Calculated properties

compound & symmetry & system & method & remark & result \\
\hline
joint attack of HF and H3O⁺ on SiF3-OZr(OH)3 (a cluster representing zirconium silicate) that breaks the Si–O bond in water & - & explicit solvation by 3 extra waters, 1 molar etchant in preassociated form, associative channel & ωB97M-V/SMD//B3LYP-D4 & this method missed its lab check; includes the metal's uptake of water; the metal may hold too few waters; forms with a further bridge, which can be much lower, were left out & Gibbs energy of the third reaction intermediate (adduct) minus the summed Gibbs energies of the individual reactants at 25 °C -79.9 kJ/mol; Gibbs free energy of TS4 (Si–O cleavage and H transfer) relative to the separated reactants at 25 °C -51.7 kJ/mol; free energy of the product complex with respect to the isolated reactants at 25 °C -74.2 kJ/mol \\
interstitial H in amorphous In-Ga-Zn oxide (In:Ga:Zn = 4:1:1) & - & 174-atom sample no. 4 & HSE06 (relaxed in HSE06) + transition-state theory with r2SCAN prefactors & a learned potential made the glass; the activation energy is too high, to judge by measurements & log10 of the pre-exponential factor of the diffusion coefficient in cm²/s, q = +1, from 100 to 400 °C -0.2 \\
AlN(10-10), with one OH on each top Al and one H on each top N & - & band of the C-H stretch of CH3 bonded to N (the highest in wavenumber of 3 such; one mode per cell) at the reacting site after the step O-H* + Hf(NMe2)4 → O-Hf(NMe2)3* + HNMe2, 0.9 nm² cell & GGA-PBEsol & not checked against measurements; the product may have lower forms & IR intensity per cell with the field normal to the surface 0.5 km/mol \\
amorphous multicomponent oxide with In, Ga and Zn cations in a mole ratio of 2:1:3 & - & O atom (bonded to 3 In and 1 Ga; 3.58 Å from the defect) at interstitial H (charge +1; as a hydroxyl; nearest metals Ga at 2.2 Å, Zn at 2.4 Å, Zn at 2.6 Å, Ga at 2.9 Å and In at 2.9 Å) & HSE06 on r2SCAN geometries & such values missed their lab check; a learned potential made the glass & NQCC C_Q for ¹⁷O 2.31 MHz \\
clean surface of amorphous Al2O3 & - & ligand transfer O* + COCl2 → O-COCl* + Cl*, which hands Cl to a top Al atom (originally bonded to 3 O), 1.11 nm² supercell & ωB97M-V//r2SCAN+rVV10 & not checked against measurements; a higher saddle may lie on the way; one patch of a glass that a learned potential made; the ligand ends on another atom; the saddle covers only a later part of the step; the saddle covers only part of the step & reverse reaction barrier 1.32 eV \\
baddeleyite-type hafnium dioxide & - & interstitial hydrogen atom next to hafnium-site tantalum, charge +1, spin 1/2, about C1 symmetry, nucleus: Hf with 7 O at 2.04 to 2.24 Å, 3.37 Å from the atom with the most spin & PBEsol on HSE06 geometries & this charge is never the stable one & net spin within the atom's Voronoi cell 0.022 electrons \\
C & Fd-3m & Bi migration by the vacancy mechanism, path: the lowest for long-range travel, on C's site, paired with a vacancy of C, charge -1 & HSE & depends on the cell's size & migration energy 10.89 eV \\
Nb(110) surface carrying 13.0 adsorbed iodine atoms per nm², with no termination before adsorption & - & reaction I(g) → I(surface), 0.92 nm² supercell & RPBE//r2SCAN+rVV10 & r2SCAN+rVV10 missed its lab check; a rebuilt layer, which a real surface needn't reach & mean ΔE_rxn from zero up to this coverage -2.04 eV \\
α-cristobalite SiO2(101) with 4.9 single silanols per nm² & - & band of the O-H stretch of OH bonded to Hf and Si (one mode per cell) at the reacting site after the step O-HfCl(OH)2* + H2O → O-Hf(OH)3* + HCl (earlier: HfCl4 binds at O-H and loses Cl as HCl, then H2O replaces the grafted group's Cl with OH, releasing HCl (twice)), 1.6 nm² cell & rev-vdW-DF2 & not checked against measurements; the product may have lower forms & IR intensity per cell with the field normal to the surface 13 km/mol \\
vapor-phase conversion of Al(CH3)2Cl to Al(CH3C(O)O)(CH3)Cl by protonolysis with CH3C(O)OH (byproduct CH4) & - & - & ωB97X-D3(BJ) & - & Al–C bond distance (reacting bond, first reactant) 1.94 angstrom; Mayer bond order of the reacting Al-C bond in the first reactant 1.10; Hirshfeld atomic charge on aluminum in reactant 1 0.58 e; internuclear distance of the reacting H–O bond in the second reactant 0.97 angstrom; Mayer bond order (MBO) of the reactive H–O bond in the second reactant 0.95 \\
aqueous oxidation of the Si-Ge bond of Si(OH)-Ge at a corner of a ten-atom cage cut from silicon and capped with H, as on a (111) face, with Si elsewhere (a cluster model of SiGe) by H2O2 & - & microsolvated by 3 additional H2O, c(etchant) = 1 mol/L, oxidation in multiple steps & ωB97M-V/SMD//B3LYP-D4 & this method missed its lab check; ωB97M-V's barriers for Ge and SiGe are far above those from measured etch rates & gas-phase electronic energy component of the Gibbs free energy of activation at 25 °C -11.5 kJ/mol; continuum solvation contribution to the Gibbs energy of activation at 25 °C 49.9 kJ/mol; ZPE contribution to ΔG‡ at 25 °C -0.8 kJ/mol; thermal enthalpy term ΔH‡_therm of the Gibbs energy of activation at 25 °C 0.9 kJ/mol; contribution of the entropy of activation to ΔG‡ at 25 °C (−TΔS‡) 53.9 kJ/mol \\
silicon (100)-(2×1) surface with one OH group and one hydrogen atom per dimer and the groups lined up on one side of the row & - & band of the Si-H stretch of SiH bonded to three Si (2 modes per cell) at the reacting site after the step O-H* + O-MoO2Cl* → (O)2MoO2* + HCl (earlier: MoO2Cl2 binds at O-H and loses Cl as HCl), 1.2 nm² surface cell & r2SCAN+rVV10 & the product may have lower forms & intensity-weighted ⟨ν̃_harm⟩ 2178 cm^-1; anharmonic frequency (Morse estimate) 2099 cm^-1; harmonic frequency with H replaced by D 1567 cm^-1 \\
adsorbed S atom on IrSi(011) with Si termination & - & axes b < a < c, 1.3 S atoms/nm², most stable site & rev-vdW-DF2 & this method missed its lab check on pure metals & S adsorption energy E_ads referenced to gas-phase H2S minus H2 (negative values are exothermic) -1.27 eV \\
Si4O5N2-covered Si(001) & - & Si atom (bonded to 1 F at 1.62 Å, 1 O at 1.62 Å and 2 Si at 2.32 to 2.35 Å; bonded to the added F; 1.1 Å into the Si from the interface) at a regular Si-Si bond with added F (charge 0; spin moment 1 μB; 0.9 Å into the Si from the interface) in a stack & r2SCAN ΔSCF on HSE06 geometries & atoms' shifts narrowly missed their lab check; one small model of the interface; the mean of any spin-split line; a bond of the stack has broken; the frozen core made Si's shifts 12% too large in test molecules & Si 2p core-level shift relative to the same atom in the defect-free structure 0.90 eV \\
TiAl3 & I4/mmm & D022 structure, in shear on (001) along [110], other stresses relaxed & r²SCAN & not checked against measurements; approximate; only a few wavevectors were tested & critical true stress σ_c (phonon instability occurs first) 16.4 GPa; engineering shear strain at the onset of instability 20.5 % \\
monoclinic (P21/c) ZrO2 with Zn on 6.25% of the cation sites and Mo on 6.25% of the cation sites & - & stress-free, one quasi-random Zr28Zn2Mo2O64 cell & HSE & not checked against measurements & shortest axis of the pseudocubic unit cell 5.132 angstrom; middle pseudocubic lattice parameter 5.172 angstrom; longest pseudocubic lattice parameter 5.321 angstrom \\
CHCCHCCF2 on the θ-CuAl2(101) surface terminated by Al and Cu & - & - & rev-vdW-DF2 & - & shortest C-Al distance (adsorbate C, surface Al) 1.97 angstrom; shortest C-Cu distance (adsorbate C, surface Cu) 2.12 angstrom; d_C–H of the adsorbed species 1.10 angstrom; max. C-C bond length (adsorbate) 1.48 angstrom; maximum C–F bond distance in the adsorbate 1.41 angstrom \\
HfH(cyclo[CCHCHCHCH])Cp(NH)Cl adsorbed on Hf/N-terminated HfN(100) & - & - & r2SCAN+rVV10//rev-vdW-DF2 & the same calculation in rev-vdW-DF2 missed its lab check; some starts fell apart, so it may be short-lived & E_f [Hf(s)/CH4(g)/HCl(g)/NH3(g)/H2(g) references] 3.88 eV \\
O_i point defect near the interface of a-HfO2 on a-SiO2 & - & on the a-SiO2 side, 4.0 Å from interface 1, bonds: 2 O at charge +2, 3 Hf at charge -2, Fermi level at the valence band maximum of a-HfO2, chemical potential from O2 molecules & r²SCAN & one site in one model; its depth differs with its charge; not checked against measurements & ΔE_f, charge state +2 1.09 eV; ΔE_f, charge state +1 1.07 eV \\
SnO2 (P42/mnm) with I on 3.12% of the O sites (1.7×10²¹ cm⁻³) & - & periodic array of neutral dopants, at the undoped r2SCAN lattice, site symmetry m, no spin-orbit coupling & LAK on r2SCAN geometries & not checked against measurements; the host is distorted throughout the cell; another form is close in energy, and other methods may prefer it & free-electron count per dopant 1 \\
gas-phase reaction between Ir(hfac)(CO)2 and Al(CH3)3 that forms Ir(CH3)(CO)2 and Al(hfac)(CH3)2 & - & hfac: hexafluoroacetylacetonate & transition-state theory with Eckart tunneling on PBE0-D3(BJ)//ωB97X-D3(BJ) & not checked against measurements; overstated, as the saddle lies below the reactants; the pair may be trapped as a complex & log₁₀[k_∞(100 °C)/(cm³ molec⁻¹ s⁻¹)] -18.1; log₁₀[k_∞(200 °C)/(cm³ molec⁻¹ s⁻¹)] -17.6; log₁₀[k_∞(300 °C)/(cm³ molec⁻¹ s⁻¹)] -17.2; log₁₀[k_∞(400 °C)/(cm³ molec⁻¹ s⁻¹)] -16.9 \\
C vacancy with added H near the interface of nitrided SiO2 on the polar faces of 4H-SiC & - & d = 3.8 Å into 4H-SiC, interface 1, 4H-SiC (0001) (Si face)/nitrided SiO2 & HSE & one site in one model; the passivant doesn't stay bonded at the defect; the defect moves or rebonds away from this site; not checked against measurements & E_b (positive = bound) vs. H_i at 4.9 Å depth in 4H-SiC, E_F = E_CBM of 4H-SiC 0.67 eV \\
monoclinic (P21/c) HfO2 with La on 12.5% of the cation sites and compensating vacancies on 3.12% of the O sites, with the dopants filling adjacent cation planes in turn, normal to the polar phase's a axis & - & stress-free, Hf28La4O62 cell & GGA-PBEsol & not checked against measurements & shortest axis of the pseudocubic unit cell 5.173 angstrom; middle pseudocubic lattice parameter 5.191 angstrom; longest pseudocubic lattice parameter 5.338 angstrom \\
interstitial O in amorphous In-Ga-Zn oxide (In:Ga:Zn = 1:3:2) & - & mean over sites & HISS & a learned potential made the glass; not checked against measurements; it may sooner change its charge at some sites; a lower hop is often missed & lowest single-hop barrier (charge -2, the spare oxide ion moves on) 0.99 eV \\